Simulation summary

Task: estimate the r²SCAN+U result for BaAc2Mn2O7 in I4/mmm.
Answer: closest Mn–O contact distance 1.99 Å, closest Ac–O contact distance 2.53 Å and closest Ba–O contact distance 2.81 Å

Task: estimate the r²SCAN+rVV10 result for TlAg2SbCl6 in R-3.
Answer: closest Sb–Cl contact distance 2.66 Å, closest Ag–Cl contact distance 2.67 Å and closest Tl–Cl contact distance 3.14 Å